Computed values

We ran r2SCANh on chromium bromide (CrBr2) (C2/m) and found that its energy gap at the r²SCANh level is 2.49 eV and its minimum direct gap minus fundamental gap from r2SCANh is 0.04 eV.
When AlCrO3 (R-3) is calculated with r2SCANh, the energy gap at the r²SCANh level is 4.75 eV and the minimum direct gap minus fundamental gap from r2SCANh is 0.06 eV.
When cesium iron tantalum telluride (CsFeTaTe4) (I-4) is calculated with r2SCANh, the energy gap at the r²SCANh level is 1.20 eV and the minimum direct gap minus fundamental gap from r2SCANh is 0.03 eV.
We ran r2SCANh on tungsten chloride (WCl4) (Fdd2) and found that its energy gap at the r²SCANh level is 1.08 eV.
When rubidium manganese chloride (Rb2MnCl5) (P4/mmm) is calculated with r2SCANh, the energy gap at the r²SCANh level is 1.90 eV and the minimum direct gap minus fundamental gap from r2SCANh is 0.04 eV.
We ran r2SCANh on silver manganese iron selenide (AgMn2FeSe4) (I-42m) and found that its energy gap at the r²SCANh level is 1.64 eV and its minimum direct gap minus fundamental gap from r2SCANh is 0.27 eV.
We ran r2SCANh on MnVO3 (P-1) and found that its energy gap at the r²SCANh level is 1.59 eV and its minimum direct gap minus fundamental gap from r2SCANh is 0.08 eV.
When VO2F (Pm) is calculated with r2SCANh, the energy gap at the r²SCANh level is 1.95 eV and the minimum direct gap minus fundamental gap from r2SCANh is 1.12 eV.
When K2NaNi3O6 (C2/m) is calculated with r2SCANh, the energy gap at the r²SCANh level is 1.71 eV and the minimum direct gap minus fundamental gap from r2SCANh is 0.23 eV.
When manganese platinum oxide (MnPt3O6) (Cmmm) is calculated with r2SCANh, the energy gap at the r²SCANh level is 1.12 eV and the minimum direct gap minus fundamental gap from r2SCANh is 0.00 eV.
When nickel vanadium oxide (NiVO3) (P-1) is calculated with r2SCANh, the energy gap at the r²SCANh level is 1.96 eV and the minimum direct gap minus fundamental gap from r2SCANh is 0.09 eV.
When FeOCl (Pmmn) is calculated with r2SCANh, the energy gap at the r²SCANh level is 2.52 eV and the minimum direct gap minus fundamental gap from r2SCANh is 0.01 eV. When FeOCl (Pmmn) is measured, the band gap is 1.9 eV.